Simulation summary

Within PBE+D3(BJ), MoWS2Te2 (P-6m2) (-1.5% biaxial strain in the (0001) plane) is found to have an atomic volume of 20 Å³ per atom.

Within PBEsol, Cu1 K1 N2 Nb1 (P-4m2, #115) is found to have an atomic volume of 17 Å³ per atom.

Within PBE, Ba1 Si3 Zn4 (P4/mmm, #123) is found to have an atomic volume of 19 Å³ per atom.

Within PBE, Ca2TiPbO6 (P4/mmm) is found to have an atomic volume of 14 Å³ per atom.

O6 Pb2 Ru1 Ti1 (Pmm2, #25) (ε_biax = -0.8% in the (001) plane) was studied in MACE-MPA-0 (machine-learned potential), where its atomic volume equals 13 Å³ per atom.

ordered Ga0.5Al0.5N (I4_1/amd, #141) was studied in PBEsol, where its atomic volume equals 9 Å³ per atom.

TaNbC2 (P-6m2) was studied in PBE, where its atomic volume equals 12 Å³ per atom.

ordered CdS0.4Se0.6 (C2/m, #12) was studied in PBEsol, where its atomic volume equals 21 Å³ per atom.

Within MACE-MPA-0 (machine-learned potential), LaB12Pb (P4/mmm) is found to have an atomic volume of 11 Å³ per atom.

Bi1 Nb1 Si1 (P4/nmm, #129) was studied in PBEsol, where its atomic volume equals 19 Å³ per atom.

Within MACE-MPA-0 (machine-learned potential), C2 Ta1 Zr1 (Fd-3m, #227) is found to have an atomic volume of 12 Å³ per atom.

MnFe7 (P2/m) (+1% biaxial strain in the (001) plane) was studied in PBE, where its atomic volume equals 12 Å³ per atom.

Within PBE, zinc-blende SiGe (F-43m) is found to have an atomic volume of 22 Å³ per atom.

Within PBEsol, Ga1 N2 Y1 (P3m1, #156) (ε_biax = -2.4% in the (0001) plane) is found to have an atomic volume of 14 Å³ per atom.

ordered Sn0.75Si0.25C (P-43m, #215) (ε_biax = +2.4% in the (001) plane) was studied in optB86b-vdW, where its atomic volume equals 15 Å³ per atom.

Within rigid-ion Morse (force field), BaSrTi2O6 (BST50) (Amm2, #38) (under 2 GPa) (remark: doubtful) is found to have an atomic volume of 12 Å³ per atom.